Calculated properties

Formula & Space group & Case & Theory & Remark & Result \\
\hline
oxygen vacancy in amorphous InGaZnO4 (cooling rate 3 K/ps) & - & 168-atom sample no. 2 & HISS + transition-state theory with r2SCAN prefactors & a learned potential made the glass; not checked against measurements; corrected for the glass's own relaxation & log₁₀(D / cm² s⁻¹) at 100 °C for EF = E_CBM, including trapping at q = 0 -24.4; log₁₀(D / cm² s⁻¹) at 200 °C for EF = E_CBM, including trapping at q = 0 -19.0; log₁₀(D / cm² s⁻¹) at 300 °C for EF = E_CBM, including trapping at q = 0 -15.5; log₁₀(D / cm² s⁻¹) at 400 °C for EF = E_CBM, including trapping at q = 0 -13.1 \\
quartz (silicon dioxide) & P3221 & K interstitial defect, in the lowest form on its migration path & HSE & depends on the cell's size; not checked against measurements & relaxation volume in charge state +1 with the Fermi level at the valence band maximum 31.1 Å^3; ΔV_rel (q = +1, EF = EC) 47.9 Å^3 \\